Computed values

Ta4CoSr6LiO18(0001) (P-3, trigonal), no spin by r2SCAN+rVV10 -> ionization potential 4.30 eV
perovskite GaNdO3(121) by r2SCAN (remark: 4f levels left out) -> ionization potential 6.55 eV
ZnGeP2(010) (Pna21, orthorhombic) by r2SCAN -> ionization potential 5.52 eV
Cs6ZnTl6Ge6 (Pa-3), (100) surface by r2SCAN -> ionization potential 2.22 eV
zinc gallium tin nitride (ZnGa2SnN4) (Pc, monoclinic), (010) surface plane by r2SCAN -> ionization potential 5.72 eV
zinc aluminum tin antimonide (ZnAl2SnSb4) (I-42m, tetragonal), (102) surface plane by r2SCAN -> ionization potential 4.90 eV
LiFePtO4 (Imma), (101) surface by r2SCAN -> ionization potential 4.43 eV
lead rhenium oxide (Pb2Re2O9) (C2/c, monoclinic), (011) surface plane by r2SCAN -> ionization potential 7.80 eV
lead molybdenum oxide (PbMo6O12) (R-3, rhombohedral), (01-12) surface plane by r2SCAN -> ionization potential 5.23 eV
potassium lithium zinc arsenide (KLiZn2As2) (P-3m1, trigonal), (0001) surface plane by r2SCAN+rVV10 -> ionization potential 3.79 eV
Al4SnTe4 (Pa-3), (100) surface by r2SCAN -> ionization potential 5.16 eV
zirconium cobalt tin telluride (Zr2Co2SnTe) (P-4m2, tetragonal), (112) surface plane, no spin by r2SCAN+rVV10 -> ionization potential 3.99 eV
cesium copper oxide (CsCuO) (Pnma, orthorhombic), (100) surface plane by r2SCAN+U -> ionization potential 2.04 eV
lutetium cadmium oxide (Lu2CdO4) (Fd-3m, cubic), (100) surface plane by r2SCAN -> ionization potential 4.92 eV
RuW2Te4 (P-1), (001) surface by r2SCAN+rVV10 -> ionization potential 4.87 eV
PtSiS3(001) (C2/m, monoclinic) by r2SCAN+rVV10 -> ionization potential 6.04 eV
BaZrS3 (P63/mmc), (10-10) surface by r2SCAN+U -> ionization potential 5.25 eV
SmBiO3 (R-3), (0001) surface by r2SCAN (remark: 4f levels left out) -> ionization potential 4.04 eV
lithium silver telluride (Li4Ag2Te3) (P-3m1, trigonal), (01-11) surface plane by r2SCAN+D4 -> ionization potential 4.43 eV
indium gallium nitride (InGa3N4) (P63mc, hexagonal), (10-10) surface plane by r2SCAN -> ionization potential 5.40 eV
Mg2LiGeP3(010) (Cc, monoclinic) by r2SCAN -> ionization potential 4.51 eV
Ga2MgGeN4(110) (Cmc21, orthorhombic) by r2SCAN -> ionization potential 5.13 eV
α-KrF2(110) by r2SCAN+rVV10 -> ionization potential 8.50 eV
rubidium molybdenum oxide (Rb2MoO4) (C2/m, monoclinic), (001) surface plane by r2SCAN -> ionization potential 6.63 eV
MgTe2 (Pnnm), (101) surface by r2SCAN -> ionization potential 5.36 eV
scandium gallium oxide (ScGaO3) (C2/m, monoclinic), (100) surface plane by r2SCAN -> ionization potential 6.74 eV
magnesium fluoride (MgF2) (Pa-3, cubic), (111) surface plane by r2SCAN -> ionization potential 9.41 eV
ScSbO4(11-1) (P2/c, monoclinic) by r2SCAN -> ionization potential 7.35 eV
TlPdF5 (P212121), (100) surface by r2SCAN -> ionization potential 7.61 eV
cesium platinum sulfide (Cs4Pt3S5) (R-3c, rhombohedral), (0001) surface plane by r2SCAN -> ionization potential 2.80 eV
potassium platinum selenide (KPt2Se3) (R-3m, rhombohedral), (0001) surface plane by r2SCAN+rVV10 -> ionization potential 3.63 eV
intermetallic La3Cu3Bi4(110) (I-43d, cubic) by r2SCAN -> ionization potential 4.20 eV